Simulation summary

compound  system  theory  remark  result
a 4-layer stack of InSe in AbbA BccB CbbC AccA stacking  sites lettered from the bottom, anions in capitals  LDA  not checked against measurements  mean electrostatic potential at layer 2's atoms minus layer 1's (from the bottom) 1.7 mV; mean electrostatic potential at layer 3's atoms minus layer 2's (from the bottom) 0.0 mV; mean electrostatic potential at layer 4's atoms minus layer 3's (from the bottom) -1.7 mV
5-layer stack of WSe2 in AbA CaC AbA CaC AcA stacking  bottom-up stacking notation, uppercase anions  r²SCAN+rVV10  not checked against measurements  mean electrostatic potential at layer 2's atoms minus layer 1's (from the bottom) 53.5 mV; electron transfer upward from layer 1 to layer 2 -1.51 ×10¹² cm⁻²; mean electrostatic potential at layer 3's atoms minus layer 2's (from the bottom) -46.1 mV; electron transfer upward from layer 2 to layer 3 1.48 ×10¹² cm⁻²; mean electrostatic potential at layer 4's atoms minus layer 3's (from the bottom) 46.4 mV; electron transfer upward from layer 3 to layer 4 -1.46 ×10¹² cm⁻²
a stack of α-In2Se3-type Ga2Se3 (fourfold side down), α-In2Se3-type Ga2Se3 (fourfold side down) and α-In2Se3-type Ga2Se3 (fourfold side up) (bottom to top) in AbBcA BcCaB CbAaC stacking  sites lettered from the bottom, anions in capitals  LDA  not checked against measurements; rough, as the gap is nearly or fully closed  mean electrostatic potential at layer 2's atoms minus layer 1's (from the bottom) -957.4 mV; mean electrostatic potential at layer 3's atoms minus layer 2's (from the bottom) 93.1 mV
multilayer MoS2 with 4 layers arranged as AbA–BcB–CaC–AcA  bottom-up stacking notation, uppercase anions  LDA  not checked against measurements  mean electrostatic potential at layer 2's atoms minus layer 1's (from the bottom) -68.5 mV; mean electrostatic potential at layer 3's atoms minus layer 2's (from the bottom) -83.6 mV; mean electrostatic potential at layer 4's atoms minus layer 3's (from the bottom) -15.5 mV
5-layer stack of WS2 in AbA BcB CaC AcA CbC stacking  bottom-up stacking notation, uppercase anions  HSE06 on r²SCAN+rVV10 geometries  not checked against measurements  mean electrostatic potential at layer 2's atoms minus layer 1's (from the bottom) -41.8 mV; mean electrostatic potential at layer 3's atoms minus layer 2's (from the bottom) -49.5 mV; mean electrostatic potential at layer 4's atoms minus layer 3's (from the bottom) -0.5 mV; mean electrostatic potential at layer 5's atoms minus layer 4's (from the bottom) -54.0 mV
stack of α-In2Se3 (fourfold side down), α-In2Se3 (fourfold side up) and α-In2Se3 (fourfold side down) (bottom to top) in AbBcA CaBbC AbBcA stacking  bottom-up stacking notation, uppercase anions  HSE06 on r²SCAN+rVV10 geometries  not checked against measurements  mean electrostatic potential at layer 2's atoms minus layer 1's (from the bottom) 6.8 mV; mean electrostatic potential at layer 3's atoms minus layer 2's (from the bottom) -9.3 mV
5-layer stack of BN in Ab Bc Cb Bc Cb stacking  bottom-up stacking notation, uppercase anions  optB86b-vdW  not checked against measurements  mean electrostatic potential at layer 2's atoms minus layer 1's (from the bottom) 161.1 mV; mean electrostatic potential at layer 3's atoms minus layer 2's (from the bottom) 6.0 mV; mean electrostatic potential at layer 4's atoms minus layer 3's (from the bottom) -1.0 mV; mean electrostatic potential at layer 5's atoms minus layer 4's (from the bottom) -23.9 mV
multilayer MoSe2 with 4 layers arranged as AbA–BcB–CaC–AcA  bottom-up stacking notation, uppercase anions  HSE06 on r²SCAN+rVV10 geometries  not checked against measurements  mean electrostatic potential at layer 2's atoms minus layer 1's (from the bottom) -38.8 mV; mean electrostatic potential at layer 3's atoms minus layer 2's (from the bottom) -47.6 mV; mean electrostatic potential at layer 4's atoms minus layer 3's (from the bottom) -8.8 mV
4-layer stack of H-MoTe2 in AbA CaC AcA CaC stacking  bottom-up stacking notation, uppercase anions  LDA  not checked against measurements  mean electrostatic potential at layer 2's atoms minus layer 1's (from the bottom) 77.3 mV; mean electrostatic potential at layer 3's atoms minus layer 2's (from the bottom) 2.9 mV; mean electrostatic potential at layer 4's atoms minus layer 3's (from the bottom) -13.1 mV
stack of α-In2Se3-type In2S3 (fourfold side down), α-In2Se3-type In2S3 (fourfold side up) and α-In2Se3-type In2S3 (fourfold side up) (bottom to top) in AbBcA BaCcB CbAaC stacking  bottom-up stacking notation, uppercase anions  LDA  not checked against measurements; rough, as the gap is nearly or fully closed  mean electrostatic potential at layer 2's atoms minus layer 1's (from the bottom) -70.1 mV; mean electrostatic potential at layer 3's atoms minus layer 2's (from the bottom) 1214.5 mV
a 5-layer stack of GaSe in AbbA BccB AbbA BccB AbbA stacking  sites lettered from the bottom, anions in capitals  rev-vdW-DF2 with spin-orbit coupling  not checked against measurements  mean electrostatic potential at layer 2's atoms minus layer 1's (from the bottom) -13.2 mV; mean electrostatic potential at layer 3's atoms minus layer 2's (from the bottom) 27.6 mV; mean electrostatic potential at layer 4's atoms minus layer 3's (from the bottom) -27.6 mV; mean electrostatic potential at layer 5's atoms minus layer 4's (from the bottom) 13.2 mV